Simulation summary

TiMoCo2Ge2 in Pmn21; r2SCAN+rVV10 (remark: the magnetic order is undecided); largest atomic moment 0.46 μB; magnetisation 0.00 T; size of the spin polarisation at Fermi level 0.00 %; lead of parallel spins over the best other order -2 meV per magnetic atom
Ag$_{2}$LiO$_{4}$V in #20; r2SCAN; density 5.17 g/cm³; energy above competing phases 28 meV/atom; cohesive energy 4.58 eV/atom
Ta2O2N in P63/m; r2SCAN; density 11.63 g/cm³; energy above competing phases 43 meV/atom; cohesive energy 7.52 eV/atom; states at Fermi level 0.01 per eV per atom
Cu$_{4}$MgSc in #216; r2SCAN; shear modulus 56 GPa; Young's modulus 145 GPa
AlB$_{3}$C$_{3}$ in #12; HSE06; calculated least direct gap 2.39 eV
Ni$_{4}$Ti$_{5}$V in #83; r2SCAN; volume 13.8 Å³/atom
RbFeSiO4 in C2; r2SCAN; volume 16.4 Å³/atom
Nb3Mn2Ge in I41/amd; r2SCAN; density 8.14 g/cm³; energy above competing phases 144 meV/atom; cohesive energy 5.07 eV/atom; states at Fermi level 0.72 per eV per atom